Simulation summary

With HSE, we obtain for the complex formed by a silicon-on-hafnium antisite defect and fluorine on the oxygen site (Si<sub>Hf</sub>–F<sub>O</sub>) in HfO<sub>4</sub>Si (I4<sub>1</sub>/amd) (charge +2, spin 1/2, about C1 symmetry, nucleus: O with 2 Si at 1.71 to 1.77 Å and 1 Hf at 2.56 Å, 2.64 Å from the atom with the most spin) a principal ¹⁷O hyperfine value (smallest in size) of -5.96 MHz, a principal ¹⁷O hyperfine value (middle in size) of -6.06 MHz, a principal ¹⁷O hyperfine value (largest in size) of -19.9 MHz and a core-polarization part of the isotropic ¹⁷O hyperfine coupling of 3.50 MHz.
Calculations on the recoil ejection of CuH from the surface of surface obtained by adding 13.7 H atoms per nm² to bare Cu(111) (CuH with its shared ligands kicked outward normal to the surface, its Cu bonded to 9 surface Cu and 2 surface H atoms, its H atoms making 2 bonds to surface Cu, Cu 0.79 Å under the uppermost atom, 0.66 nm², 0 K) with r²SCAN (remark: this method missed its lab check on differences between elements' cohesive energies) yield a frozen-atom removal energy (to take neutral CuH far away with every atom frozen) of 5.22 eV.
Calculations on gaseous In(NEtMe)3 (name: tris(ethylmethylamido)indium) with G0W0@ωB97X-D3(BJ)//ωB97X-D3(BJ) (remark: not checked against measurements) yield a binding energy of occupied level 8 (counted from the highest, with levels of like energy grouped) of 12.6 eV, a binding energy of occupied level 9 (counted from the highest, with levels of like energy grouped) of 13.2 eV, a binding energy of occupied level 10 (counted from the highest, with levels of like energy grouped) of 13.4 eV, a binding energy of occupied level 11 (counted from the highest, with levels of like energy grouped) of 14.1 eV, a binding energy of occupied level 12 (counted from the highest, with levels of like energy grouped) of 14.4 eV and a binding energy of occupied level 13 (counted from the highest, with levels of like energy grouped) of 14.4 eV.
With PBEsol on HSE06 geometries, we obtain for Si on B's site next to interstitial H in h-BN (P63/mmc) (at the measured lattice, charge +1, spin 1/2, about Cs symmetry, nucleus: Si with 3 N at 1.69 to 1.80 Å, part of the defect and with the most spin) (remark: this charge is never the stable one; the isotropic part lacks core polarization) an isotropic ²⁹Si hyperfine coupling a of -925 MHz and an axial ²⁹Si hyperfine coupling b (A∥ = a + 2b) of -58.3 MHz.
Calculations on gaseous ZrCl2(OtBu) (name: (tert-butoxo)dichlorozirconium) with G0W0@ωB97X-D3(BJ)//ωB97X-D3(BJ) (remark: not checked against measurements) yield a binding energy of occupied level 7 (counted from the highest, with levels of like energy grouped) of 12.9 eV, a binding energy of occupied level 8 (counted from the highest, with levels of like energy grouped) of 13.2 eV, a binding energy of occupied level 9 (counted from the highest, with levels of like energy grouped) of 13.6 eV, a binding energy of occupied level 10 (counted from the highest, with levels of like energy grouped) of 13.9 eV, a binding energy of occupied level 11 (counted from the highest, with levels of like energy grouped) of 14.5 eV and a binding energy of occupied level 12 (counted from the highest, with levels of like energy grouped) of 15.9 eV.
With r2SCAN+rVV10, we obtain for the 8-formula-unit SrTiO<sub>3</sub> perovskite supercell with 2 Ca substituted for Sr and 2 Hf for Ti (SQS, no configurational averaging, zero stress, space group: P1) (remark: not checked against measurements) an effective coordination number of Sr of 9.8, a largest displacement of Sr from its ideal site of 0.19 Å, a mean bond length of Ti of 1.946 Å, a shortest bond of Ti of 1.830 Å, an effective coordination number of Ti of 5.6 and a largest displacement of Ti from its ideal site of 0.16 Å.
With PBEsol ΔSCF on r2SCAN+rVV10 geometries, we obtain for a C atom (bonded to 3 H and N; one of 6 alike) of intact adsorbed HfCp(NMe2)3 on clean (111) surface of Cu<sub>2</sub>O (θ = 0.81 nm⁻²) (remark: not checked against measurements; another termination may be more stable; the surface is metastable, as it has a lower form; partly dissociated, with a bond stretched by over 18%) a core-level C 1s binding-energy shift (relative to C bonded to 3 H and N in gaseous HfCp(NMe2)3) of -0.55 eV.
With HSE, we obtain for interstitial Pt in alpha-Al2O3 (R-3c) (net spin 1 μB at charge +3 and 0 μB at charge +2) (remark: the same atoms are lower as another defect; such values missed their lab check) a relaxation energy (charge +3, from the geometry of charge +2) of 1.54 eV, a Huang Rhys factor (charge +3, from the geometry of charge +2) of 26, an effective phonon energy (charge +3, along the +3/+2 configuration coordinate) of 50 meV, a relaxation energy (charge +2, from the geometry of charge +3) of 1.68 eV, a Huang Rhys factor (charge +2, from the geometry of charge +3) of 29 and an effective phonon energy (charge +2, along the +3/+2 configuration coordinate) of 51 meV.
With ωB97X-D3(BJ), we obtain for the gas-phase reaction SiCl(CH<sub>3</sub>)<sub>2</sub>(OH) + H<sub>2</sub>O → SiCl(CH<sub>3</sub>)(OH)<sub>2</sub> + CH<sub>4</sub> a Si-O distance (new bond in the first product) of 1.63 Å, a Si-O Mayer bond order (new bond in the first product) of 1.28, a Hirshfeld charge on the Si in the first product of 0.48 e, a H-C distance (new bond in the second product) of 1.10 Å and a H-C Mayer bond order (new bond in the second product) of 1.00.
Calculations on an N atom (bonded to 2 C and Hf, and to Ta of the surface; one of 2 alike) of intact adsorbed HfCp(NMe2)3 on pristine tantalum (110) substrate (θ = 0.81 nm⁻²) with r2SCAN ΔSCF on r2SCAN+rVV10 geometries (remark: its lab check passed, but had no case like this; partly dissociated, with a bond stretched by over 18%) yield a core-level N 1s binding energy (from the Fermi level, calibrated to one measured line) of 398.71 eV.
With HSE, we obtain for the complex formed by magnesium on the aluminum site and hafnium on the aluminum site (Mg<sub>Al</sub>–Hf<sub>Al</sub>) in AlN (aluminum nitride) (charge +1, spin 1/2, about Cs symmetry, nucleus: N with 4 Al at 1.89 to 1.90 Å, 2.89 Å from the atom with the most spin, mean of 2 alike) an isotropic ¹⁴N hyperfine coupling a of 2.56 MHz, an axial ¹⁴N hyperfine coupling b (A∥ = a + 2b) of 3.33 MHz, a quadrupole coupling eQVzz/h of ¹⁴N of 0.40 MHz, a field-gradient asymmetry η of 0.25, a net spin on the atom (in its Voronoi cell) of 0.059 electrons and a net s spin on the atom (in its PAW sphere) of 0.002 electrons.
With DD-r2SCAN, we obtain for niobium on the gallium site (Nb<sub>Ga</sub>) in GaP (gallium phosphide) (spin magnetic moments of 1 and 2 μB in charge states +1 and 0, respectively) (remark: such values missed their lab check) a vertical emission energy if radiative (electron capture at charge +1) of 1.73 eV, a vertical photoionization energy (electron release from charge 0) of 1.97 eV, a vertical emission energy if radiative (hole capture at charge 0) of 0.38 eV and a vertical photoionization energy (hole release from charge +1) of 0.62 eV.